Task: estimate the a learned potential result for Nb3N2 in R-3c.
Answer: energy difference E(lowest other structure found) − E(crystal) with both relaxed by an ML potential instead of DFT 20 meV atom⁻¹

Q: What does anisotropic Eliashberg theory in r2SCAN give for Zr<sub>2</sub>V<sub>2</sub>C<sub>3</sub> in C2/m, No. 12?
A: The T<sub>c</sub> (anisotropic Eliashberg, r2SCAN) is 0.7 K.

Q: What does r2SCAN+rVV10 give for Ag<sub>3</sub>TiTe<sub>4</sub> in Cmmm, No. 65 (remark: the magnetic order is undecided)?
A: The net magnetization is 0.0 μB per atom.

Task: estimate the r2SCAN result for HgInPSe in R3m.
Answer: volume 27 Å3/atom

Q: What does HSE06+D3 give for SnSeS in P3m1?
A: The enthalpy of formation is -0.5 eV per atom.

Task: estimate the r2SCAN result for Lu2Cu2In in P4/mbm.
Answer: enthalpy of formation -0.4 eV per atom

Q: What does isotropic Eliashberg theory in r2SCAN give for BaZnIn in C2/m, No. 12?
A: The superconducting T<sub>c</sub> within the isotropic approximation to Eliashberg theory is 5.1 K.

Q: What does r2SCAN+U give for InMoO3 in P-1?
A: The shear modulus of elasticity is 49 GPa and the Young's modulus is 130 GPa.

Task: estimate the r2SCAN result for the (201) surface plane of Sc<sub>2</sub>HfS<sub>4</sub> in Cmmm, No. 65.
Answer: work function 3.5 eV

Task: estimate the r2SCAN result for Hf<sub>2</sub>TiO<sub>6</sub> in C2/c, No. 15.
Answer: crystallographic density D<sub>x</sub> 8.15 g cm⁻³, E<sub>hull</sub> (compound itself excluded from the hull) 46 meV atom⁻¹ and atomisation energy per atom 7.43 eV per atom

Q: What does r2SCAN give for Y<sub>2</sub>PPo in I4<sub>1</sub>/amd, No. 141?
A: The enthalpy of formation is -1.5 eV per atom.

Q: What does HSE06 give for LiRhTiO4 in Imma?
A: The calculated VBM–CBM gap is 2.8 eV.